Simulation summary

the gas-phase dissociative ionization e⁻ + BiF → Bi + F⁺ + 2 e⁻ by B2GP-PLYP-D3(BJ)//ωB97X-D3(BJ) (remark: not checked against measurements) → thermodynamic threshold energy at 0 K 21.28 eV
the gas-phase dissociative electron attachment e⁻ + AsH2(SH) → AsH2 + SH⁻ by PBE0-D3(BJ)//ωB97X-D3(BJ) (remark: not checked against measurements) → thermodynamic threshold energy at 0 K 0.39 eV
gas-phase dissociative ionization e⁻ + TeHMe → TeMe⁺ + H + 2 e⁻ by r2SCAN-D4//ωB97X-D3(BJ) (remark: not checked against measurements) → thermodynamic threshold energy at 0 K 10.95 eV
ionizing collision of an electron with a free CuCl molecule yielding Cu + Cl⁺ + 2e by CCSD(T)//ωB97X-D3(BJ) (remark: not checked against measurements) → thermodynamic threshold energy at 0 K 16.64 eV
Ir⁺ + OH + 2e⁻ product channel in the electron ionization of gas-phase Ir(OH) by CCSD(T)//ωB97X-D3(BJ) (remark: not checked against measurements; a ground state's spin is unsure) → thermodynamic threshold energy at 0 K 12.02 eV
gas-phase dissociative ionization e⁻ + Si(SiMe3)Cl2 → SiCl2⁺ + SiMe3 + 2 e⁻ by r2SCAN-D4//ωB97X-D3(BJ) (remark: not checked against measurements) → thermodynamic threshold energy at 0 K 11.25 eV
gas-phase dissociative ionization e⁻ + SnMeBr3 → SnBr3 + CH3⁺ + 2 e⁻ by CCSD(T)//ωB97X-D3(BJ) (remark: not checked against measurements) → thermodynamic threshold energy at 0 K 12.63 eV
gas-phase ion-pair formation e⁻ + HfCpF → HfCp⁺ + F⁻ + e⁻ by B2GP-PLYP-D3(BJ)//ωB97X-D3(BJ) (remark: not checked against measurements; a ground state's spin is unsure) → thermodynamic threshold energy at 0 K 9.53 eV
neutral Cl loss channel in DEA to gaseous YCl$_3$(PH$_3$) leaving YCl$_2$(PH$_3$)⁻ as a loosely bound complex by r2SCAN-D4//ωB97X-D3(BJ) (remark: not checked against measurements; a ground state's spin is unsure) → thermodynamic threshold energy at 0 K 4.86 eV
fragmentation of an isolated Rh(CO)$_3$(NO) molecule into Rh(CO)$_2$(NO)⁻ and CO upon electron attachment by PBE0-D3(BJ)//ωB97X-D3(BJ) (remark: not checked against measurements; the double hybrid and the other functionals disagree) → thermodynamic threshold energy at 0 K -0.97 eV
the gas-phase dissociative electron attachment e⁻ + SiHFI2 → SiFI2 + H⁻ by PBE0-D3(BJ)//ωB97X-D3(BJ) (remark: not checked against measurements) → thermodynamic threshold energy at 0 K 2.93 eV
process ZrCl$_2$(NH$_2$)(g) + e⁻ → ZrCl(NH$_2$)(g) + Cl⁺(g) + 2e⁻ by r2SCAN-D4//ωB97X-D3(BJ) (remark: not checked against measurements; a ground state's spin is unsure) → thermodynamic threshold energy at 0 K 18.46 eV
process ZrCl$_3$(g) + e⁻ → ZrCl$_2$(g) + Cl⁺(g) + 2e⁻ by ωB97M-V//ωB97X-D3(BJ) (remark: not checked against measurements) → thermodynamic threshold energy at 0 K 18.26 eV
gas-phase dissociative ionization e⁻ + Ru(EtCp)Et(CO) → Ru(EtCp)Et + CO⁺ + 2 e⁻ by B2GP-PLYP-D3(BJ)//ωB97X-D3(BJ) (remark: not checked against measurements) → thermodynamic threshold energy at 0 K 16.48 eV
gas-phase dissociative ionization e⁻ + GaEtCl → GaEt + Cl⁺ + 2 e⁻ by B2GP-PLYP-D3(BJ)//ωB97X-D3(BJ) (remark: not checked against measurements) → thermodynamic threshold energy at 0 K 15.91 eV
electron-induced dipolar dissociation of gaseous MgClBr into Cl⁻ and MgBr⁺ by B2GP-PLYP-D3(BJ)//ωB97X-D3(BJ) (remark: not checked against measurements) → thermodynamic threshold energy at 0 K 8.76 eV
the gas-phase dissociative electron attachment e⁻ + VO2(OH) → VO2⁻ + OH by ωB97M-V//ωB97X-D3(BJ) (remark: not checked against measurements; unsure, as CCSD(T) disagrees) → thermodynamic threshold energy at 0 K 2.53 eV
gas-phase electron–TaOCl$_3$ collision process yielding the TaCl$_3$⁺ fragment ion, a neutral O atom and 2 free electrons by CCSD(T)//ωB97X-D3(BJ) (remark: not checked against measurements) → thermodynamic threshold energy at 0 K 15.77 eV
gas-phase dissociative electron attachment e⁻ + NHiPr → NiPr⁻ + H, parent molecule: isopropylaminyl radical by CCSD(T)//ωB97X-D3(BJ) (remark: not checked against measurements) → thermodynamic threshold energy at 0 K 3.32 eV
the gas-phase dissociative ionization e⁻ + TaEtCl2 → TaEtCl⁺ (rearranged) + Cl + 2 e⁻ by PBE0-D3(BJ)//ωB97X-D3(BJ) (remark: not checked against measurements; a ground state's spin is unsure) → thermodynamic threshold energy at 0 K 11.63 eV
the gas-phase ion-pair formation e⁻ + AlCl3(PMe3) → AlCl2(PMe3)⁺ + Cl⁻ + e⁻ by r2SCAN-D4//ωB97X-D3(BJ) (remark: not checked against measurements) → thermodynamic threshold energy at 0 K 7.34 eV
the gas-phase ion-pair formation e⁻ + SnMe(OMe) → SnMe⁺ + OCH3⁻ + e⁻ by r2SCAN-D4//ωB97X-D3(BJ) (remark: not checked against measurements) → thermodynamic threshold energy at 0 K 8.71 eV
reaction YHCl$_2$(g) + e⁻ → YCl$_2$⁻(g) + H(g) by CCSD(T)//ωB97X-D3(BJ) (remark: not checked against measurements) → thermodynamic threshold energy at 0 K 1.38 eV
gas-phase dissociative ionization e⁻ + Bi(vinyl) → Bi + C2H3⁺ + 2 e⁻ by ωB97M-V//ωB97X-D3(BJ) (remark: not checked against measurements) → thermodynamic threshold energy at 0 K 10.64 eV
gas-phase dissociative ionization e⁻ + ZnEtBr → ZnBr⁺ + C2H5 + 2 e⁻ by ωB97M-V//ωB97X-D3(BJ) (remark: not checked against measurements) → thermodynamic threshold energy at 0 K 11.54 eV
gas-phase dissociative ionization e⁻ + MoCp → Mo⁺ + Cp + 2 e⁻ by B2GP-PLYP-D3(BJ)//ωB97X-D3(BJ) (remark: not checked against measurements) → thermodynamic threshold energy at 0 K 9.45 eV
the gas-phase dissociative electron attachment e⁻ + MoO2Cl(NH2) → MoO2Cl⁻ + NH2 by ωB97M-V//ωB97X-D3(BJ) (remark: not checked against measurements; a ground state's spin is unsure) → thermodynamic threshold energy at 0 K 1.28 eV
gas-phase dissociative electron attachment e⁻ + nPrCOOH → CH3CH2CHC(O)OH⁻ + H, parent molecule: butyric acid by CCSD(T)//ωB97X-D3(BJ) (remark: not checked against measurements) → thermodynamic threshold energy at 0 K 2.37 eV
the gas-phase dissociative electron attachment e⁻ + ReO2H → ReO2⁻ + H by r2SCAN-D4//ωB97X-D3(BJ) (remark: not checked against measurements; a ground state's spin is unsure) → thermodynamic threshold energy at 0 K 1.01 eV
the gas-phase dissociative electron attachment e⁻ + SnCl2 → SnCl + Cl⁻ by ωB97M-V//ωB97X-D3(BJ) (remark: not checked against measurements) → thermodynamic threshold energy at 0 K 0.33 eV
gas-phase dissociative electron attachment e⁻ + AcOMe → CH3OC(O)CH2⁻ + H, parent molecule: methyl acetate by ωB97M-V//ωB97X-D3(BJ) (remark: not checked against measurements) → thermodynamic threshold energy at 0 K 2.54 eV
the gas-phase dissociative electron attachment e⁻ + SH(OiPr) → SH + OiPr⁻ by CCSD(T)//ωB97X-D3(BJ) (remark: not checked against measurements) → thermodynamic threshold energy at 0 K 0.79 eV